TiGeO4 (space group Cmcm) by hybrid DFT (HSE06) => calculated least direct gap 3.37 eV
garnet Li3La3Te2O12 by hybrid DFT (HSE06) => calculated least direct gap 5.11 eV, density 5.70 g/cm³, energy above competing phases -32 meV/atom